Computed values

## Zn substituting for Al at the Σ5 (310)[001] symmetric tilt grain boundary in CsCl-type RhAl, one solute atom per 0.84 nm²
DFT-r2SCAN results
remark: not checked against measurements
E_seg at the most stable segregation site, relative to a substitutional site in bulk RhAl (negative if bound): -0.12 eV